According to HSE06 hybrid DFT, Pu₂CeCs₃Se₆ (space group C2/m, monoclinic) has a calculated band gap Eg of 2.24 eV. According to r2SCAN with spin–orbit coupling, FeCo2Pt (space group I-4m2) has a magnetic anisotropy constant K of 1.57 MJ/m³, a magnetocrystalline anisotropy energy of 0.16 meV per magnetic atom, a μ₀H_K of 2.4 T, a magnetic hardness parameter κ of 0.84 and an upper limit of the energy product of 557 kJ/m³. At the r2SCAN meta-GGA level, Ca2Ir2Ge (space group C2/c) shows an EFG tensor eigenvalue Vzz for Ir of -25.6 ×10²¹ V/m² and a ηQ(Ir) of 0.58. At the GW (G0W0@r2SCAN) level, RuSi₂ (space group Cmce, orthorhombic) shows a calculated E_gap with SO coupling of 0.91 eV. According to r2SCAN meta-GGA, Mg₄Ba₉N (space group I4/m, tetragonal) has an EFG tensor eigenvalue Vzz for Mg of 0.37 ×10²¹ V/m², a ηQ(Mg) of 0.59, a magnitude of e²qQ/h at the Mg site of 1.77 MHz, a Mg NQR frequency ν_NQR (highest line) of 0.502 MHz, an EFG tensor eigenvalue Vzz for N of 2.78 ×10²¹ V/m² and a ηQ(N) of 0.01. At the r2SCAN+rVV10 with HSE06 band edges level, Tm on Zn's site in ZnSiSb2 (space group I-42d) shows a zero-phonon line (ZPL) for hole capture at q = 0 of 0.68 eV, a relaxation energy for hole capture in charge state 0 of 0.18 eV, an emission maximum assuming radiative hole capture by a center of charge 0 of 0.51 eV and an emission bandwidth at 300 K for hole capture by a center of charge 0 of 0.23 eV. According to r2SCAN meta-GGA, the a-Ga₀.₉Si₀.₁O₁.₁₃N₀.₂₈/GaN interface (remark: a learned potential made the glass) has an optical dielectric constant of the insulator of 3.586. At the r2SCAN with spin–orbit coupling level, Co₈ZrMg₃ (space group P3m1, trigonal) shows a Zr orbital magnetic moment (spin quantization axis along c) of -0.020 μ_B and a m_orb(Zr) for M ∥ a of -0.020 μ_B. According to r2SCAN+rVV10 shifted to the HSE06 gap, FeS (ferrous sulfide) (space group Cmme, orthorhombic) has a calculated E_onset − Eg of 0.22 eV, a threshold energy for direct absorption of 10 per micrometer of 2.85 eV, a direct contribution to the absorption coefficient at 589 nm of 0.00 per μm and an ideal PCE at 0.5 μm absorber thickness (direct transitions only) of 15.6 %. According to r2SCAN meta-GGA, Sr7Y6F31 (space group R3) has a magnetic moment of 0.00 μB per atom. At the r2SCAN meta-GGA level, LaIrPtGa5 (space group Imm2) shows a magnitude of e²qQ/h at the Ir site of 67.3 MHz, an Ir NQR frequency ν_NQR (highest line) of 38.3 MHz, an EFG tensor eigenvalue Vzz for Pt of -5.78 ×10²¹ V/m² and a ηQ(Pt) of 0.08. According to r2SCAN+rVV10, SnIn₂HgBr₄ (space group C2/m, monoclinic) has an EFG tensor eigenvalue Vzz for Hg of 7.02 ×10²¹ V/m², a ηQ(Hg) of 0.65, a magnitude of e²qQ/h at the Hg site of 65.7 MHz and a Hg NQR frequency ν_NQR (highest line) of 35.1 MHz. At the r2SCAN+rVV10 level, Fd-3m C(111) on P63/mmc LiNbO2(0001) shows an interface separation energy of 0.83 J/m² and a shortest interfacial contact distance of 2.22 Å. According to r2SCAN with spin–orbit coupling, Al₂Rh₃Mn (space group P4/mmm, tetragonal) has a magnetic anisotropy constant K of -0.28 MJ/m³ and a magnetocrystalline anisotropy energy of -0.14 meV per magnetic atom. At the r2SCAN meta-GGA level, Y5AgAu2 (space group I4/mcm) shows an EFG tensor eigenvalue Vzz for Au of 21.4 ×10²¹ V/m², a ηQ(Au) of 0.41, a magnitude of e²qQ/h at the Au site of 284 MHz and an Au NQR frequency ν_NQR (highest line) of 146 MHz. According to r2SCAN+U+rVV10, CoFr₂Cl₅ (space group I4mm, tetragonal) has a magnitude of the Co spin magnetic moment with spin-orbit coupling of 2.08 μ_B and a total ms (with SOC) of 2.00 μB per formula unit. According to r2SCAN meta-GGA, L10 AuPd has an EFG tensor eigenvalue Vzz for Au of -0.92 ×10²¹ V/m², a ηQ(Au) of 0.00, a magnitude of e²qQ/h at the Au site of 12.2 MHz and an Au NQR frequency ν_NQR (highest line) of 6.09 MHz. According to r2SCAN meta-GGA, Be₂TeS (space group I4̄2d, tetragonal) has a refractive index for light polarized perpendicular to the c axis of 2.484 and a refractive index nc (E ∥ c) of 2.491. At the r2SCAN meta-GGA level, a Nb₃Ge contact on CdZnTe₂(110) shows a specific interface energy γi of 1.05 J/m². At the r2SCAN with spin–orbit coupling level, InScS₃ (space group Cmc2₁, orthorhombic) shows a thermoelectric power of the undoped crystal at 900 K of 264 μV K⁻¹. At the r2SCAN with spin–orbit coupling level, Pt₃Co₂Fe₃ (space group Immm, orthorhombic) shows a magnetic anisotropy constant K of 5.31 MJ/m³, a magnetocrystalline anisotropy energy of 0.70 meV per magnetic atom and a μ₀H_K of 8.5 T. According to r2SCAN meta-GGA, the 197Au Mössbauer spectrum of Cu5Au (space group P4/mmm) has a ΔEQ(Au) of 0.96 mm/s, an EFG tensor eigenvalue Vzz for Au of 9.06 ×10²¹ V/m² and a ηQ(Au) of 0.00. According to r2SCAN+rVV10, AuKSe₅ (space group Ibam, orthorhombic) has an EFG tensor eigenvalue Vzz for Au of -42.7 ×10²¹ V/m², a ηQ(Au) of 0.07, a magnitude of e²qQ/h at the Au site of 565 MHz and an Au NQR frequency ν_NQR (highest line) of 283 MHz. According to r2SCAN meta-GGA, NbMnAs (space group Pnma) has a TN of 506 K and a Curie-Weiss temperature θCW of 252 K. According to r2SCAN meta-GGA, ThCr2Si2-type Rh₂BaAs₂ has an electronic contribution to the CTE of 0.5 ppm/°C. According to r2SCAN meta-GGA, the 197Au Mössbauer resonance in GaZn₁₂Au₆ (space group R3̄, rhombohedral) has a ΔEQ(Au) of 1.21 mm/s, an EFG tensor eigenvalue Vzz for Au of 10.9 ×10²¹ V/m² and a ηQ(Au) of 0.52. At the r2SCAN with spin–orbit coupling level, FeMn₂C (space group P2₁/c, monoclinic) shows a magnetic anisotropy constant K of 0.38 MJ/m³, a magnetocrystalline anisotropy energy of 0.032 meV per magnetic atom, a μ₀H_K of 1.7 T, a magnetic hardness parameter κ of 1.21 and an upper limit of the energy product of 64 kJ/m³. At the r2SCAN+rVV10 with HSE06 band edges level, SiC(110) (F4̄3m) covered by Bi₄Si₃O₁₂(110) (remark: this method missed its lab check) shows an Ec(Bi₄Si₃O₁₂) - Ec(SiC) of 0.33 eV. According to r2SCAN with spin–orbit coupling, AlIr₅Mg₂B₂ (space group P4/mbm, tetragonal) (remark: The undoped crystal's own electrons and holes change the coefficient by 10 μV/K or more up to 10²¹ per cm³ at 300 K, up to 10²¹ at 600 K and up to 10²¹ at 900 K, and the second set's often at heavier doping and lower temperature too. Those values hang on the overlap, and on giving electrons and holes the same relaxation time. r2SCAN can close a real gap) has a thermoelectric power of the undoped crystal at 300 K of 6 μV K⁻¹. According to r2SCAN with HSE06 band edges, a W atom occupying a Ta lattice site (W_Ta) in MgTa₂O₆ (magnesium tantalate) (space group P4₂/mnm, tetragonal) has a number of unpaired electrons in the -3 charge state of 2. At the HSE06 hybrid DFT level, AgRaF₆ (space group R3̄m, rhombohedral) shows a calculated band gap Eg of 0.79 eV. At the r2SCAN meta-GGA level, PtPd₆Nb₂ (space group C2/m, monoclinic) shows an EFG tensor eigenvalue Vzz for Pt of -19.2 ×10²¹ V/m² and a ηQ(Pt) of 0.47.